According to PBEsol, LiVF3 (R-3) (-3% (0001) biaxial strain) has a net spin moment of 0.00 Bohr magnetons per atom.